* interstitial molecular N2 in amorphous In-Ga-Zn-O with In:Ga:Zn of 5:1:6, EC − EF = 0 eV, reference: N2(g): r2SCAN meta-GGA (remark: a learned potential made the glass; not checked against measurements; without dispersion) standard deviation among sites neighboring voids of the formation energy of the defect with charge 0 0.29 eV
* Si36F8O68 model of FSG (SiOF) containing 7 atom % F, reaction Si-F + H2O → Si-OH + HF of one molecule with one Si-F bond, one representative site, reacting bond 1.58 Å, attacked Si coordinated by F (1.58 Å) and 3 O (1.60, 1.61, 1.61 Å), leaving F by 1 Si: r2SCAN on r2SCAN+rVV10 geometries (remark: barely checked against measurements; the glass is a bond-switching model; probably about 0.2 eV too low, to judge by coupled cluster on molecules) energy of the activated complex relative to the free gas and the bare glass 1.06 eV, energy barrier relative to the most stable pre-reaction complex at the bond 0.92 eV
* CHCHC(ads) → CCHC(ads) + H(ads) on Rh(111) at a C precoverage of 4.0 nm⁻², simulation cell of 1.01 nm² in the surface plane: RPBE//rev-vdW-DF2 (remark: not checked against measurements; the layer rearranges into a higher form than its reference, and a lower one may exist) surface reaction energy ΔE, each adsorbate in its own cell 0.33 eV
* the reaction CH3C(O)O* → CH2C(O)O* + H* on Ru(10-15): rev-vdW-DF2 (remark: not checked against measurements) surface reaction energy ΔE, each adsorbate in its own cell 0.16 eV
* gas-phase EI fragmentation pathway Mg(SH)2 + e⁻ → [Mg(SH)]⁺ + SH + 2e⁻: ωB97M-V//ωB97X-D3(BJ) (remark: not checked against measurements) thermodynamic threshold energy at 0 K 10.81 eV
* gas-phase reaction Zn(C2H5)Cl → Zn(C2H5) + Cl: a collision-limit estimate on CCSD(T)//PBE0-D3(BJ) with Lindemann falloff (remark: not checked against measurements) upper bound on the rate constant as log10(k/s⁻¹), 300 °C, 100 Pa N2 -24.6
* isolated system of one neutral phosphorus atom and one neutral rhenium atom, lowest state found, E_int/Vnn, with Vnn the nuclear repulsion energy: scalar-relativistic r2SCAN (remark: not checked against measurements; lacks spin-orbit coupling, which matters here) φ(r = 0.9 Å) 0.0108, φ(r = 1 Å) 0.00743, φ(r = 1.1 Å) 0.00513, φ(r = 1.2 Å) 0.00354, φ(r = 1.3 Å) 0.00237, φ(r = 1.4 Å) 0.00147
* perovskite-phase CaTiO3 with 2 yttrium substituted for calcium and 1 calcium vacancy for every 8 formula units, lowest-energy configuration found, zero stress, space group Pm: r2SCAN+rVV10 (remark: not checked against measurements) oxygen character of the valence-band-edge states 0.95, Ti-projected weight of the conduction band edge 0.93, O-projected weight of the conduction band edge 0.05